Task: estimate the r²SCAN+rVV10 result for Ba₄Bi₄CuIn (Pnma, orthorhombic).
Answer: net spin moment 0.0 μB/atom